DFT results

With r2SCAN, we obtain for an O atom (neighbours In at 2.14 Å (which has 5 O), In at 2.15 Å (3 O), Zn at 2.19 Å (5 O), In at 2.34 Å (6 O); 3.02 Å from the defect) at an O vacancy holding one H (charge 0; as H on metal; the missing O was bonded to 4 In; nearest metals In at 1.8 Å, In at 2.4 Å, In at 2.7 Å, In at 2.7 Å and Zn at 3.4 Å) in a-In-Zn-O (cation ratio In:Zn = 5:1) (remark: not checked against measurements; a learned potential made the glass; it may ionize in a larger cell; this form is never the stable one in HSE06) an A_iso(¹⁷O) of -33.3 MHz, a ¹⁷O hyperfine tensor eigenvalue closest to zero of -25.0 MHz, an intermediate-magnitude ¹⁷O A-tensor principal component of -25.1 MHz and a ¹⁷O hyperfine tensor eigenvalue of greatest magnitude of -49.8 MHz. Calculations on an O atom (neighbours Ga at 1.93 Å (which has 4 O), Ga at 1.93 Å (4 O), Zn at 2.08 Å (3 O), Zn at 2.23 Å (4 O); 4.88 Å from the defect) at an O vacancy holding one H (charge 0; as H on metal; the missing O was bonded to 1 Ga and 3 Zn; nearest metals Ga at 1.7 Å, Zn at 2.0 Å, Zn at 2.8 Å, Zn at 3.1 Å and Ga at 3.5 Å) in a-Ga-Zn-O (cation ratio Ga:Zn = 1:2) with r2SCAN (remark: not checked against measurements; a learned potential made the glass; the structure isn't a minimum in HSE06; it may ionize in a larger cell; this form is never the stable one in HSE06) yield an A_iso(¹⁷O) of -101 MHz, a ¹⁷O hyperfine tensor eigenvalue closest to zero of -94.0 MHz, an intermediate-magnitude ¹⁷O A-tensor principal component of -94.0 MHz and a ¹⁷O hyperfine tensor eigenvalue of greatest magnitude of -114 MHz. With HSE06 on r²SCAN geometries, we obtain for an O atom (neighbours Ga at 1.88 Å (which has 3 O), Zn at 1.97 Å (4 O), Zn at 2.03 Å (5 O), In at 2.20 Å (5 O); 3.29 Å from the defect) at an O vacancy holding one H (charge 0; as H on metal; the missing O was bonded to 1 In, 1 Ga and 2 Zn; nearest metals Zn at 2.0 Å, Zn at 2.0 Å, Ga at 2.5 Å, In at 2.6 Å and Ga at 3.3 Å) in InGaZnO₄ with an amorphous structure (remark: not checked against measurements; a learned potential made the glass; this form is never the stable one in HSE06) an A_iso(¹⁷O) of -56.8 MHz, a ¹⁷O hyperfine tensor eigenvalue closest to zero of -46.8 MHz, an intermediate-magnitude ¹⁷O A-tensor principal component of -46.9 MHz and a ¹⁷O hyperfine tensor eigenvalue of greatest magnitude of -76.7 MHz.